MACE-MPA-0 (machine-learned potential) run on Be2Sn2P2BiSb (P1) finished: ΔE_mix vs. Cc BeSnPBi and Cc BeSnPSb = 2.331 meV per atom